Pd2Si [P-62m], Sb migration by the vacancy mechanism, on Pd's site, paired with a vacancy of Pd by r²SCAN (remark: not checked against measurements; the whole cell distorts, so it may depend on the cell's size; an upper bound; activation energies built on it missed their lab check) → in-plane migration barrier, (001) plane 1.29 eV, Em (3D), upper bound 2.63 eV, energy of the highest solute–vacancy exchange transition state above the lowest-energy solute–vacancy pair 1.29 eV
α-Al2O3 [R-3c], complex of a lanthanum-on-aluminum substitution and a lanthanum-on-aluminum substitution, ground-state structure at each charge state q by r²SCAN (remark: not checked against measurements) → V_rel (q = 0) 35.7 Å³, slope of the defect formation energy versus biaxial strain in the (001) plane (tensile positive) for charge state 0 -1218 meV/%, strain sensitivity of the defect formation energy under [100] uniaxial tensile stress, signed minimum over orientations (q = 0) -455 meV/%, strain sensitivity of the defect formation energy under [100] uniaxial tensile stress, signed maximum over orientations (q = 0) -414 meV/%
a-InGaZnO (In:Ga:Zn = 1:1:4), O atom (bonded to 1 Ga and 3 Zn; 3.64 Å from the defect) at interstitial H (charge -1; as a hydroxyl; nearest metals Zn at 2.5 Å, Zn at 2.5 Å, Zn at 2.5 Å, Zn at 2.8 Å and Ga at 3.2 Å) by LAK on r2SCAN geometries (remark: such values missed their lab check; a learned potential made the glass; it may ionize in a larger cell; metals trap two of the electrons, and in HSE06 such forms are almost never as stable as charge +1) → ¹⁷O quadrupolar coupling constant C_Q 1.85 MHz
Zn-Mo co-doped m-ZrO2 (P21/c), 6.25 cat% Zn and 6.25 cat% Mo, no applied stress, one SQS realization with cell contents Zr28Zn2Mo2O64 by HSE06 on r2SCAN+rVV10 geometries (remark: not checked against measurements) → ΔE relative to the polar Pca2_1 phase -51.8 meV per formula unit
the aqueous cleavage of the Si-O bond of Si(OH)3-OB(OH)3⁻ (a cluster model of borosilicate glass) by H3PO4 with H3O⁺, 3 further explicit waters, etchant at 1 mol/L, its parts already together, associative path by r2SCAN-D4/SMD//B3LYP-D4 (remark: this method missed its lab check; the change with temperature is unreliable) → log10 of the pseudo-first-order Eyring rate constant per bond in s⁻¹ at 80 °C and 1 mol/L preassociated etchant 4.1, log10 of the pseudo-first-order Eyring rate constant per bond in s⁻¹ at 160 °C and 1 mol/L preassociated etchant 5.6
amorphous In-Ga-Zn oxide (In:Ga:Zn = 2:1:2), Zn atom (neighbours O at 1.92, 1.95 and 2.08 Å; H at 1.62 Å; nearest metal In at 2.83 Å; 1.62 Å from the defect) at an O vacancy holding one H (charge -1; as H on metal; the missing O was bonded to 3 In and 1 Zn; nearest metals In at 1.8 Å, In at 2.2 Å, Zn at 2.2 Å, In at 2.3 Å and Zn at 3.7 Å) by r²SCAN (remark: not checked against measurements; a learned potential made the glass; it may ionize in a larger cell; metals trap two of the electrons, and in HSE06 such forms are almost never as stable as charge +1; without the cell's charged background, about 0.2 eV higher per unit of positive charge; with the core hole its sign may differ) → initial-state ΔBE(Zn 1s) vs. the Zn mean in the defect-free film 0.70 eV, initial-state chemical shift of the Zn 1s XPS binding energy from the same atom's defect-free value 0.53 eV
unfunctionalized (0001) face of hexagonal La2O3, C atom (bonded to 3 H and C) of intact adsorbed EtSH, coverage = 0.83/nm2 by PBEsol ΔSCF on r2SCAN+rVV10 geometries (remark: not checked against measurements; at best metastable, as a reacted form is lower; a little less sure, as it converged slowly) → C 1s binding energy shift relative to C bonded to 3 H and C in gas-phase ethanethiol -0.91 eV
hcp-Ru STGB (10-13)[1-210] with Mg solute, solute on the most highly compressed Ru site, 0.67 nm² of boundary per solute atom by r²SCAN (remark: this method missed its lab check) → ΔE_seg (bulk Ru substitutional reference, negative = exothermic segregation) -0.37 eV
rutile TiO2 with 2 Ga for Ti and 1 O vacancy in 8 formula units, lowest arrangement found, (101) film clamped to the lattice of RuO2, space group P1, the ideal rutile cell's axes by LDA (remark: not checked against measurements; for one orientation of the dopants; the film keeps a shear from its dopants' order) → length of lattice vector a 4.569 Å, unit-cell edge length b 4.431 Å, unit-cell dimension c 2.960 Å
bare monoclinic ZrO2(001), ordered monolayer of the thiol C8H18S (R-SH → RS* + H*, R = octyl, H* on a surface anion), 3.73 molecules per nm², 1 per cell by rev-vdW-DF2 → number of tail bonds in the gauche conformation 0 per cell, avg. no. of bonds to substrate 2 per molecule, average S(molecule)–Zr(surface) bond distance 2.79 Å
bare, unpassivated (110) InAs, surface In atom (bonded to 3 As, and to O of the adsorbate; 0.6 Å below the adsorbate-free surface's top heavy atom; one of 2 alike) beside the adsorbed product of the step MoO2Cl2 → MoO2Cl* + Cl*, coverage = 0.64/nm2 by r2SCAN on r2SCAN+rVV10 geometries (remark: the product may have lower forms) → Bader atomic charge q(In) in the electronic ground state 0.86 e, Bader charge on In in the core-hole state, including the charge of the hole 0.97 e
HfZrO4 [Pc], Ga on Hf's site next to Y on Zr's site, polar orthorhombic phase, Hf and Zr in alternate (001) planes, charge -1, spin 1/2, about C1 symmetry, nucleus: O with 1 Ga at 2.00 Å, 1 Hf at 2.29 Å and 1 Y at 2.42 Å, with the most spin by r2SCAN on HSE06 geometries (remark: this charge is never the stable one; in a test radical the isotropic part was over 25% off the all-electron value) → ¹⁷O isotropic hyperfine coupling constant -91.6 MHz, ¹⁷O dipolar hyperfine coupling T (A∥ = a_iso + 2T) -110 MHz
charge-compensated Lu-doped tetragonal HfO2 (P42/nmc) with Lu on 6.25% of cation sites and vacancies on 1.56% of O sites, coherent with the (001) plane of the polar phase at -2% biaxial strain, in its own most stable orientation, one SQS supercell (Hf30Lu2O63) by r2SCAN+rVV10 (remark: not checked against measurements) → mean electronic dielectric constant 4.74
Re [P6_3/mmc], substitutional W solute on the Re site at the (0001) deformation fault (I2) by r²SCAN (remark: not checked against measurements) → E_seg at the site nearest the fault plane, negative for binding -0.239 eV
amorphous In-Ga-Zn oxide (In:Ga:Zn = 3:2:1), Ga atom (bonded to 4 O; 3.57 Å from the defect) at an O vacancy holding one H (charge +1; as H on metal; the missing O was bonded to 1 In, 1 Ga and 2 Zn; nearest metals In at 2.0 Å, Zn at 2.1 Å, Zn at 2.3 Å, Ga at 2.5 Å and In at 3.6 Å) by r²SCAN (remark: such values missed their lab check; a learned potential made the glass; includes a lasting rearrangement of the glass) → ⁷¹Ga C_Q 14.8 MHz, ηQ 0.12
alpha-quartz SiO2 [P3221], Ge on Si's site next to S on O's site, charge -1, spin 1/2, about C1 symmetry, nucleus: O with 1 Si at 1.59 Å and 1 Ge at 1.81 Å, 1.81 Å from the atom with the most spin by r2SCAN on HSE06 geometries (remark: a lower, rearranged state exists) → quadrupolar coupling constant χ of oxygen-17 -5.37 MHz, site spin magnetisation (Voronoi-cell integration) 0.029 electrons